Simulation summary

At the r2SCAN level, an added Bi atom in a-SiCN:H (H content 39 at.%) (charge 0 e, most stable site in each amorphous cell, cell-averaged) (remark: this method missed its lab check; the glass is a bond-switching model) shows a d_min(Bi–X), X = any neighbouring atom of 2.29 Å. According to PBEsol, Bi solute substituting for Ta at the edge dislocation with Burgers vector 1/2⟨111⟩ in Ta in Im-3m (1/2⟨111⟩(110) slip system, dislocation line along ⟨112⟩, one defect every 8.0 Å along the dislocation) has a distance between Bi and its closest neighboring atom in the bulk of 2.95 Å and a q_Löwdin(Bi), bulk of -0.01 e. At the PBEsol level, Bi solute substituting for Mo at the edge dislocation with Burgers vector 1/2⟨111⟩ in Mo in Im-3m (1/2⟨111⟩(110) slip system, dislocation line along ⟨112⟩, one defect every 7.7 Å along the dislocation) shows a distance between Bi and its closest neighboring atom in the bulk of 2.8 Å and a q_Löwdin(Bi), bulk of 0.00 e. According to r2SCAN, a single Bi impurity atom in fluorosilicate glass (FSG) (SiOF) with 7% F (charge +1 e, most stable site in each amorphous cell, cell-averaged) (remark: this method missed its lab check; the glass is a bond-switching model) has a d_min(Bi–X), X = any neighbouring atom of 2.49 Å.